Calculated properties

When platinum substituting for iridium in IrAl3 (P63/mmc, #194) (12.5% Pt doping) is calculated with hybrid DFT (HSE06), the near-Fermi-level density of states (DOS, window half-width ≈ 0.4 eV) is 0.191 states/eV per atom.

We ran BEEF-vdW on indium substituting for magnesium (9-fold site) in ordered Ba0.75Ca0.25Mg (P4/mmm, #123) (substituted fraction x = 1/16) and found that its near-Fermi-level density of states (DOS, window half-width ≈ 0.4 eV) is 0.941 states/eV per atom.

We ran r²SCAN-L on a neutral strontium vacancy (16-fold site) in SrPt3 (R-3m, #166) (36-atom supercell) and found that its near-Fermi-level density of states (DOS, window half-width ≈ 0.4 eV) is 0.586 states/eV per atom.

When a neutral antimony self-interstitial in La2Pd4BiSb3 (P-4m2, #115) (30-atom supercell) is calculated with optPBE-vdW, the near-Fermi-level density of states (DOS, window half-width ≈ 0.4 eV) is 0.449 states/eV per atom.

We ran rVV10 on tellurium substituting for sulfur (site 2 of 3) in Ta2PdS6 (C2/m, #12) (substituted fraction x = 1/18) and found that its near-Fermi-level density of states (DOS, window half-width ≈ 0.4 eV) is 0.148 states/eV per atom.

When a neutral scandium vacancy in Sc2IrInO8 (Cmmm, #65) (24-atom supercell) is calculated with HSEsol, the near-Fermi-level density of states (DOS, window half-width ≈ 0.4 eV) is 0.237 states/eV per atom.

We ran r²SCAN+SOC on Zr12C6As2PSe3 (P-62m, #189) and found that its near-Fermi-level density of states (DOS, window half-width ≈ 0.4 eV) is 0.357 states/eV per atom and its formation energy referenced to the P-6m2 phases of Zr4C2PSe and Zr4C2AsSe is 2.112 meV atom⁻¹.

We ran optB88-vdW on TaS2 (R-3m, #166) and found that its near-Fermi-level density of states (DOS, window half-width ≈ 0.4 eV) is 0.467 states/eV per atom.